Crystal & Case & Theory & Remark & Mean bond length ⟨r⟩ of the stretching bonds [Å] \\
\hline
NH2/NH-terminated β-Si3N4(0001) (6.0 NH2 nm⁻², 6.0 NH nm⁻²) & band of the Hf-N stretch of NH2 bonded to Hf (mixed with the rock of NH2 bonded to Hf and Si; motion of the slab's own bonds; one mode per cell) at the reacting site after the step N-HfCl3* + NH3 → N-HfCl2(NH2)* + HCl (earlier: HfCl4 binds at N-H and loses Cl as HCl), cell covering 1.5 square nanometres & rev-vdW-DF2 & the product may have lower forms & 2.119 \\
SiO2 (amorphous, surface OH: 4.1 nm⁻²) & band of the antisymmetric Si-O stretch of O bonded to two Si (one mode per cell) at the reacting site after the step O-H* + SiCl4 → O-SiCl3* + HCl, cell covering 1.5 square nanometres & GGA-PBEsol & one small patch, and a learned potential made the glass; the product may have lower forms & 1.618 \\
otherwise H-covered Si(111) & band of the symmetric Ge-H stretch of GeH3 bonded to Si (one mode per cell) at the reacting site after the step GeH4(g) → GeH3* + H* (at two neighbouring top atoms (bare Si and bare Si)), 1.2 nm² cell & GGA-PBEsol & the product may have lower forms & 1.536 \\
clean (0001) surface of ruthenium & band of the C-H stretch of CH3 bonded to N (the lower in wavenumber of 2 such; 2 modes per cell) at the reacting site before the step NMe2* + H* → HNMe2 (earlier: HNMe2 dissociates at a bond to H), cell covering 1.0 square nanometres & GGA-PBEsol & - & 1.130 \\